First-principles data

Q: What does one-shot HSE06 on r²SCAN+rVV10 orbitals and geometries give for an unsupported (111) nanosheet comprising 6 cationic layers of m-ZrO2 (P21/c) (no adsorbates, 1 Ge_Zr per 49 Å² supercell, dopants in the second cation plane) (remark: the same calculation in r2SCAN+rVV10 missed its lab check)?
A: The Ge segregation energy relative to the film centre, negative when favourable is -0.404 eV per Ge.